Simulation summary

r²SCAN gives KTl2InBr4 (space group P2/m) (remark: without LO-TO splitting) a highest zone-center phonon of 118 cm⁻¹.

PET-OMat-S (machine-learned potential) predicts that MgHg2BeTe4 (space group P-4m2) (remark: without LO-TO splitting) has a highest zone-center phonon of 410 cm⁻¹.

r²SCAN gives BaZnGa2Al (space group I-4m2) (-1% axial strain in the [001] direction) (remark: without LO-TO splitting) a highest zone-center phonon of 256 cm⁻¹.

r²SCAN predicts that NiAu3 (space group P4/mmm) (-1.5% (001) biaxial strain) (remark: without LO-TO splitting) has a highest zone-center phonon of 212 cm⁻¹.

HSE predicts that BaPdCdGa (space group R3m) (remark: without LO-TO splitting) has a highest zone-center phonon of 160 cm⁻¹.

PET-OMat-S (machine-learned potential) predicts that BeZn4S3Te2 (space group R3m) (+2% biaxial strain in the (10-10) plane) (remark: without LO-TO splitting) has a highest zone-center phonon of 470 cm⁻¹.

r2SCAN+rVV10 predicts that GeO (space group Pmn21) (remark: without LO-TO splitting) has a highest zone-center phonon of 617 cm⁻¹.

r²SCAN gives TiIr5P (space group P4/mmm) (on the lattice of TiPt5P) (remark: without LO-TO splitting) a highest zone-center phonon of 292 cm⁻¹.

HSEsol+SOC gives CaSF (space group C2/m) (remark: without LO-TO splitting) a highest zone-center phonon of 544 cm⁻¹.

GGA-PBEsol predicts that Si2CSn (space group Fmm2) (-1.5% (010) biaxial strain) (remark: without LO-TO splitting) has a highest zone-center phonon of 697 cm⁻¹.

GGA-PBEsol predicts that ordered Hf0.5Zr1.5Au (space group P4mm) (remark: without LO-TO splitting) has a highest zone-center phonon of 208 cm⁻¹.

GGA-PBEsol gives δ′-NbN (space group P63/mmc) (+1% biaxial strain in the (11-20) plane, other dimensions held) (remark: without LO-TO splitting) a highest zone-center phonon of 638 cm⁻¹.

HSE predicts that TiNbSn2As2 (space group P4mm) (remark: without LO-TO splitting) has a highest zone-center phonon of 294 cm⁻¹.

GGA-PBEsol predicts that Bi4Se3O4 (space group Amm2) (-3.6% (010) biaxial strain) (remark: without LO-TO splitting) has a highest zone-center phonon of 412 cm⁻¹.

r²SCAN gives Ba3Zr2PbO9 (space group P-3m1) (-2.25% (0001) biaxial strain) (remark: without LO-TO splitting) a highest zone-center phonon of 808 cm⁻¹.

HISS gives Rb2TeO3 (space group P321) (remark: without LO-TO splitting) a highest zone-center phonon of 826 cm⁻¹.